DFT results

| Formula | Case | Method | Remark | Spin-up minus spin-down s-electron count in the atomic PAW sphere [electrons] | Atomic p spin population (PAW sphere) [electrons] |
|---|---|---|---|---|---|
| amorphous indium gallium zinc oxide with an atomic ratio of In:Ga:Zn = 4:2:3 | O atom (neighbours In at 2.18 Å (which has 5 O), In at 2.20 Å (6 O), In at 2.28 Å (4 O), In at 2.30 Å (6 O); 5.05 Å from the defect) at an O vacancy (charge +1; the missing O was bonded to 2 In and 2 Zn; nearest metals In at 2.0 Å, Zn at 2.2 Å, Zn at 2.6 Å, In at 3.2 Å and In at 3.5 Å) | r2SCAN meta-GGA | a learned potential made the glass; it may ionize in a larger cell; this form is never the stable one in HSE06 | 0.009 | 0.037 |